DFT results

A nickel vacancy (VNi) in NiAl$_{3}$ in Pnma was studied in PBEsol + transition-state theory with r2SCAN vibrations (remark: the same calculation in r2SCAN missed its lab check on diffusion in compounds; a lower path may exist), where its log10 of the defect diffusion coefficient along the c axis in cm²/s at 300 °C equals -23.2.
the Si monovacancy on C49 ZrSi$_{2}$(021) with Si termination (unreconstructed) was studied in PBEsol + transition-state theory with r2SCAN vibrations (remark: the same calculation in r2SCAN missed its lab check on pure metals' adatoms; another, rearranged cut of this plane is lower; this ideal face wouldn't be stable in equilibrium), where its decimal logarithm of the defect diffusivity in cm²/s for surface migration across [100] at 300 °C equals -18.2, its log10 surface mass diffusivity δD [cm³/s], stoichiometric crystal, across [100], 100 °C equals -42.1, its log10 surface mass diffusivity δD [cm³/s], stoichiometric crystal, across [100], 300 °C equals -30.5 and its log10 surface mass diffusivity δD [cm³/s], stoichiometric crystal, across [100], 400 °C equals -27.3.
Within r2SCAN + transition-state theory with r2SCAN vibrations, the Al vacancy on Al/Pt-terminated fluorite PtAl2(110) (ideal cut) (remark: this method missed its lab check on pure metals' adatoms; this ideal face wouldn't be stable in equilibrium) is found to have a log10 of the surface-defect hopping diffusivity in cm²/s at 300 °C, parallel to [$\bar{1}$10] of -9.9, a common logarithm of the surface mass-transport product δD (cm³/s) for diffusion along [$\bar{1}$10] in stoichiometric material at 100 °C of -35.5, a common logarithm of the surface mass-transport product δD (cm³/s) for diffusion along [$\bar{1}$10] in stoichiometric material at 300 °C of -26.5 and a common logarithm of the surface mass-transport product δD (cm³/s) for diffusion along [$\bar{1}$10] in stoichiometric material at 400 °C of -24.0.
Within PBEsol + transition-state theory with r2SCAN vibrations, the Hf atom adsorbed on the Al-terminated (001) surface of D0_22 Al$_{3}$Hf (surface atoms repositioned to the most stable arrangement identified in the cell of the ideal termination) (remark: the same calculation in r2SCAN missed its lab check on pure metals' adatoms; its lowest form is Hf on Al's site plus Al adatom) is found to have a base-10 logarithm of the defect diffusion coefficient (cm²/s) at 300 °C of -24.3, a lg(δD) for surface mass transport, δD in cm³/s, T = 100 °C, stoichiometric crystal of -57.2, a lg(δD) for surface mass transport, δD in cm³/s, T = 300 °C, stoichiometric crystal of -40.9 and a lg(δD) for surface mass transport, δD in cm³/s, T = 400 °C, stoichiometric crystal of -36.4.